Crystal, Symmetry, System, Method, Work function [eV]
Pr2Sn3Bi, Cmmm, (010) surface, DFT-r2SCAN, 4.13